| Crystal | Space group | Case | Functional | Remark | Result |
|---|---|---|---|---|---|
| fcc Ir | Fm-3m, no. 225 | lattice vacancy paired with a substitutional vanadium impurity, minimum-energy geometry along the jump path | r2SCAN meta-GGA | a rival form or path lies close; the same calculation in PBEsol missed its lab check | P_min, lowest principal value of the elastic dipole tensor Pij (P > 0 for expansion) -16.2 eV; intermediate eigenvalue of the elastic dipole tensor (positive for lattice expansion) -16.2 eV; elastic dipole tensor, max. principal value (> 0 for expansion) -15.5 eV |
| (101)-oriented α-cristobalite SiO2 with a single-silanol surface concentration of 4.9 × 10¹⁴ cm⁻² | - | C atom (in C12H15HfO; bonded to 3 C and Hf; one of 2 alike) of the adsorbed product of the step O-Hf(MeCp)2(OMe)* + H2O → O-Hf(MeCp)2(OH)* + MeOH (earlier: Hf(MeCp)2Me(OMe) binds at O-H and loses Me as CH4), adsorption density 0.61 nm⁻² | r2SCAN+rVV10 | the product may have lower forms | shortest C–C bond 1.41 angstrom; length of the longest carbon–carbon bond 1.49 angstrom; length of the C–Hf bond 2.57 angstrom; height along the surface normal, measured from the adsorbate-free slab's topmost heavy atom 2.5 angstrom |
| low-density amorphous InGaZnO4 (5.24 g/cm³) | - | Ga atom (bonded to 4 O; 3.26 Å from the defect) at interstitial H (charge -1; as a hydroxyl; nearest metals Ga at 2.6 Å, In at 2.7 Å, In at 2.7 Å, In at 2.9 Å and Zn at 3.0 Å) | r2SCAN meta-GGA | such values missed their lab check; a learned potential made the glass; metals trap two of the electrons, and in HSE06 such forms are almost never as stable as charge +1; includes a lasting rearrangement of the glass | ⁷¹Ga NMR quadrupolar coupling parameter C_Q 13.2 MHz; asymmetry ηQ of the quadrupole coupling tensor 0.72 |
| gas-phase dissociation AlMe2(GeH3) → AlMe(GeH3) + CH3 | - | - | ωB97M-V//ωB97X-D3(BJ) | not checked against measurements | bond strength (BDE, 0 K) 3.54 eV |
| vacuum-separated HfO2 (101) slab containing 5 cation planes and constructed from the tetragonal structure (space group P42/nmc) | - | orientation given for a 3.6 × 3.6 × 5.2 Å bulk cell, each surface carrying 4 adsorbed HF per 45 Å² | one-shot HSE06 on r2SCAN+rVV10 orbitals and geometries | not checked against measurements; it may have no barrier to the lower form; only metastable | surface energy per unit area (mean of both faces, relative to the crystal and free HF at 0 K) -0.91 J m⁻²; relative energy (references: bulk monoclinic P21/c and free HF, 0 K) -99.4 meV per cation; ΔE per adsorbed HF with respect to the clean film (negative when adsorption is favored) -1.476 eV |
| amorphous In-Ga oxide (In:Ga = 1:5) | - | Ga atom (neighbours O at 1.88, 1.89, 1.90, 1.95 and 2.01 Å; nearest metal Ga at 2.83 Å; 4.64 Å from the defect) at interstitial H (charge 0; as a hydroxyl; nearest metals Ga at 2.1 Å, Ga at 2.4 Å, In at 2.7 Å, Ga at 2.7 Å and Ga at 3.3 Å) | LAK on r2SCAN geometries | a learned potential made the glass; this form is never the stable one in HSE06 | s-orbital spin population in the atom's PAW sphere 0.005 electrons; p contribution to the atom's net spin in its projector augmented-wave (PAW) sphere 0.004 electrons; d contribution to the atomic spin moment inside the PAW sphere 0.002 electrons |
| unimolecular decomposition of SbOF2(g) to SbF2(g) and O(g) | - | - | r2SCAN-D4//ωB97X-D3(BJ) | not checked against measurements | bond strength (BDE, 0 K) 3.34 eV |
| polar o-phase (Pca21) Hf0.75Zr0.25O2 containing uncompensated O vacancies at a site concentration of 3.12% | - | 0 GPa, Hf24Zr8O62 quasirandom supercell, single configuration | DFT-LDA | not checked against measurements | lattice parameter a 5.190 angstrom; unit-cell edge b 4.987 angstrom; unit-cell dimension along the c axis 4.985 angstrom |